{"compound": "gaseous Si(OMe)2(OtBu)", "system": "name: (tert-butoxo)dimethoxosilicon", "method": "ωB97X-D3(BJ)", "distance from the Si centre to the nearest ligand O atom [Å]": 1.635, "longest Si(center)–O(ligand) distance [Å]": 1.646, "smallest ∠(O–Si–O) [°]": 107, "∠(O–Si–O)_max [°]": 110}
{"compound": "all-amorphous ZrO2-on-Al2O3 stack", "system": "O atom (bonded to 3 Al at 1.75 to 1.98 Å; 4.5 Å from the defect's centre; 1.9 Å into the amorphous Al2O3 from the interface) at an O vacancy (charge 0; 0.6 Å into the amorphous ZrO2 from the interface) in a stack", "method": "PBEsol ΔSCF on HSE06 geometries", "remark": "atoms' shifts narrowly missed their lab check; one small model of the interface; includes this model's interface dipole", "O 1s chemical shift from the average binding energy in the bulk-like region of the amorphous ZrO2 in the absence of the defect [eV]": 0.92, "O 1s ΔBE (initial-state part, ref. mean BE inside a-ZrO2 without the defect) [eV]": -0.13, "total minus initial-state O 1s BE shift, both measured from the mean line inside the amorphous ZrO2 with the defect absent [eV]": 1.05}
{"compound": "a-InGaZnO4", "system": "Zn atom (bonded to 5 O; 2.44 Å from the defect) at interstitial H (charge +1; as a hydroxyl; nearest metals Zn at 2.4 Å, Zn at 2.5 Å, Zn at 2.5 Å, In at 2.7 Å and Ga at 2.9 Å)", "method": "LAK on r2SCAN geometries", "remark": "such values missed their lab check; a learned potential made the glass", "nuclear quadrupole coupling constant C_Q of ⁶⁷Zn [MHz]": 24.3}
{"compound": "wurtzite GaN with Sc on 41.7% of the cation sites", "system": "stress-free, one quasi-random Ga28Sc20N48 cell", "method": "r²SCAN", "remark": "the same calculation in HSE06 missed its lab check", "theoretical Eg (counting any defect levels) [eV]": 3.0}
{"compound": "nickel monoaluminide", "space_group": "Pm-3m, No. 221", "system": "step along [1-10] on the (110) surface, stepped (4 4 -1) surface, terraces 11.4 Å across, non-reconstructed one-layer step, edge termination of second-lowest PBEsol formation energy with chemical potentials halfway between their limits, most undercoordinated atom Ni (7 neighbors), depleted in Al by 0.5 atoms per repeat length relative to bulk and terraces, values for the Al with 11 neighbors inside a 2.98 Å radius", "method": "GGA-PBEsol", "outward relaxation perpendicular to the vicinal surface relative to the bulk-terminated position [Å]": 0.16, "mean bond-length relaxation (d − d_bulk)/d_bulk [%]": 1.4}
{"compound": "Ge(100)-(2×1) with the dangling bond of each dimer atom saturated by H", "system": "band of the C-H stretch of CH2 bonded to C and N (the higher in wavenumber of 2 such; one mode per cell) at the reacting site after the step Ge-H* + Hf(NEtMe)4 → Ge-Hf(NEtMe)3* + HNEtMe, slab model with a cell area of 1.3 nm²", "method": "GGA-PBEsol", "remark": "not checked against measurements; the product may have lower forms; rough, from few k-points", "total in-plane IR intensity per cell (both components added) [km/mol]": 12}
{"compound": "dissociative (e,2e) reaction of gas-phase ZrCl(OH) leading to neutral Zr(OH) and the Cl⁺ ion", "method": "PBE0-D3(BJ)//ωB97X-D3(BJ)", "remark": "not checked against measurements; a ground state's spin is unsure", "Eth (thermochemical, 0 K) [eV]": 18.34}
{"compound": "rutile magnesium fluoride", "space_group": "P42/mnm, No. 136", "system": "Mg-site Al", "method": "r2SCAN with HSE06 band edges", "remark": "a further charge may be stable; this method missed its lab check", "highest thermodynamically stable charge state [e]": 1, "lower limit of the stable charge states [e]": 0.00}
{"compound": "gaseous HfOCl", "system": "name: chlorooxohafnium", "method": "ωB97X-D3(BJ)", "Hf–O interatomic distance [Å]": 1.736, "Hf–Cl interatomic distance [Å]": 2.355, "Cl-Hf-O bond angle [°]": 113}
{"compound": "interfacial Ag in the Cu(111)/Ti-TiN(111) coincidence interface (Ti-terminated TiN)", "system": "solute occupying the most open Cu site, one per 0.66 nm², surface cells matched 4:3, rotated by 30°, TiN strained -2.4% and -2.4%", "method": "r²SCAN", "remark": "not checked against measurements; an idealized interface, with no sites tried inside the TiN", "dopant or impurity segregation energy, bulk Cu substitutional site as zero (negative if trapped) [eV]": -0.03}
{"compound": "single magnesium atom substituted into the rhodium lattice 1.2 Å beneath the (110) face", "method": "rev-vdW-DF2", "remark": "this method missed its lab check on pure metals", "substitution energy of Mg for Rh relative to bulk Mg and bulk Rh [eV]": -1.02, "E_segr from a like site at 5.2 Å depth to this site (negative if exothermic) [eV]": -0.23}
{"compound": "B in place of one Ni atom 5.0 Å below the Ni/Si-terminated NiSi(010) surface", "system": "axes b < a < c", "method": "rev-vdW-DF2", "remark": "this method missed its lab check on pure metals", "energy to replace one nickel atom with boron, referred to gaseous BH3 less 3/2 H2 and to ferromagnetic solid nickel [eV]": 1.78}
{"compound": "monoclinic gallium oxide", "system": "Ga-site Re, 4i lattice site, nearest-neighbour shell of 6 O atoms, mean separation 2.00 Å", "method": "HSE", "zero-phonon transition energy for electron capture by the q = +2 defect [eV]": 2.45, "Franck–Condon relaxation energy on electron trapping by the +2 charge state [eV]": 1.03, "⟨ħω⟩ (e⁻ capture, initial q = +2) [meV]": 85, "Huang–Rhys factor (lower bound) for electron capture in the +2 charge state": 12.0, "classical activation energy for non-radiative electron capture by a centre of charge +2 [eV]": 0.49, "peak photon energy emitted if electron capture by the +2 charge state is radiative [eV]": 1.42}
{"compound": "Si2Cl6 adsorbed on fluorinated wurtzite ZnO(10-10), with 11.9 F per nm²", "system": "coverage 0.75 per nm², intact", "method": "ωB97M-V//r2SCAN+rVV10", "remark": "not checked against measurements; the surface is metastable, as it has a lower form; at best metastable, as a reacted form is lower in r2SCAN+rVV10", "adsorption energy, defined as E(adsorbate/surface) − E(surface) − E(free adsorbate) [eV]": -0.76}
{"compound": "bare monoclinic HfO2(001) substrate", "system": "ordered monolayer of the phosphonic acid C12H27O3P (R-PO(OH)2 → RPO3H* + H*, R = dodecyl, H* on a surface anion)", "method": "rev-vdW-DF2", "remark": "not checked against measurements; a small difference, which magnifies errors; at one density or more, includes a rearrangement of the surface; at one density or more, protons moved, so the layer isn't quite the equation's product", "reaction energy per additional molecule as coverage goes from 2.53 to 3.79 nm⁻² (negative if favourable) [eV]": -3.8}
{"compound": "α-cristobalite SiO2(101) with 4.9 single silanols per nm²", "system": "reaction O-Hf(C5H5)(NMe2)2* + H2O → O-Hf(NMe2)2(OH)* + CpH (co-reactant's ligand exchange; following O-H* + HfCp(NMe2)3 → O-Hf(C5H5)(NMe2)2* + HNMe2; the grafted Hf is bonded to one O of the surface), 1.63 nm² cell", "method": "rev-vdW-DF2//r2SCAN+rVV10", "remark": "r2SCAN+rVV10 missed its lab check on barriers; a higher saddle may lie on the way", "Ea (relative to the adsorbed state) [eV]": 1.03, "ETS relative to separated reactants [eV]": 0.30, "reverse barrier height with respect to the products in their adsorbed state [eV]": 0.64}